Simulation summary

Compound	Space group	Case	Functional	Remark	Substitution energy [eV]
monoclinic AuHf₄Pt₃	Pm, No. 6	Ni replacing Au, 1 in every 4 substituted	DFT-r2SCAN	-	0.18
orthorhombic Ba₅BiGe₂	Fmmm, No. 69	Al replacing Ge, 1 in every 8 substituted	r²SCAN+SOC	doubtful: it includes the strain energy of another functional's geometry	1.32
monoclinic Hg₃SSe₂	Cm, No. 8	In replacing Hg (next to 1 S and 3 Se), 1 in every 18 substituted	MS-PBEl	doubtful: it includes the strain energy of another functional's geometry	-0.52
Bi2Te3-type diindium tritelluride	-	Ge replacing In, 1 in every 14 substituted	PET-OMat-S (machine-learned potential)	doubtful: it includes the strain energy of another functional's geometry	0.49
IrAl6Si2	P31m	Ag substituting for Ir, 1 in 6	SCAN	doubtful: it includes the strain energy of another functional's geometry	3.34
MgHg3SeTe3	R3m	As substituting for Te (next to 1 Hg and 3 Mg), 1 in 12	MACE-MPA-0 (machine-learned potential)	-	1.05
hexagonal AgCuK₂Te₂	P6̄m2, No. 187	Ra replacing K, 1 in every 8 substituted	r²SCAN+rVV10	doubtful	-0.01
tetragonal BiCaPd₆	P4/mmm, No. 123	Eu replacing Ca, 1 in every 4 substituted	DFT-r2SCAN	doubtful: it includes the strain energy of another functional's geometry	-0.19
YRu2Ga2B	P4/mmm	Pt substituting for Ru, 1 in 8	DFT-PBEsol	-	-0.11
tetragonal Al₃Ru₄Ti	I4/mmm, No. 139	Co replacing Ru, 1 in every 16 substituted	SevenNet-l3i5 (machine-learned potential)	-	0.15
triclinic Cl₂Li	P1̄, No. 2	Na replacing Li, 1 in every 8 substituted	DFT-HSE06	doubtful: it includes the strain energy of another functional's geometry	0.01
tetragonal lead(II,IV) oxide	P4₂/mbc, No. 135	Pd replacing Pb (6-fold site), 1 in every 12 substituted	DFT-r2SCAN	doubtful: two programs disagree under PBEsol	1.63
tetragonal CoNi₉Pt₂	P4/mmm, No. 123	Ag replacing Pt, 1 in every 8 substituted	DFT-PBEsol	-	1.02
rhombohedral AlCTi₃	R3̄m, No. 166	Pd replacing Al, 1 in every 7 substituted	DFT-r2SCAN	-	-0.10
monoclinic ordered CdS₀.₅Se₀.₅	Pm, No. 6	In replacing Cd (site 1 of 6), 1 in every 12 substituted	DFT-r2SCAN	-	0.92
chalcopyrite AIS	I4̄2d, No. 122	Ti replacing In, 1 in every 10 substituted	DFT-PBEsol	-	-1.24